Cd₄STe₃ [P4̄m2], neutral sulfur-on-tellurium antisite (STe) (site 1 of 2), 32 atoms per supercell; HISS; calculated widest gap near the Fermi level 1.678 eV; calculated gap between filled and empty levels 1.678 eV
K₂P₃ [Fddd], strontium dopant on a potassium site (SrK) (8-fold site), site fraction 1/16; r2SCAN+D3(BJ)-ATM; substitution energy -0.19 eV